{"compound": "initially bare monoclinic HfO2(-111), after adding 5.3 HF per nm²", "system": "one impact of a neutral 25 eV Ar atom, incident along the normal, on a line that passes 1.68 Å from H 0.8 Å below the top and 1.51 Å from O 1.7 Å below the top, slab at 0 K, depths below the host's highest atom, negative above it", "method": "r2SCAN molecular dynamics", "remark": "the total energy wasn't well conserved; one trajectory, not a mean", "change in potential energy ΔU at t = 40.2 fs [eV]": 5.73, "change in potential energy ΔU at t = 49.2 fs [eV]": 5.75, "change in potential energy ΔU at t = 58.2 fs [eV]": 7.06, "change in potential energy ΔU at t = 67.2 fs [eV]": 7.99, "change in potential energy ΔU at t = 85.2 fs [eV]": 8.73, "change in potential energy ΔU at t = 94.2 fs [eV]": 9.45}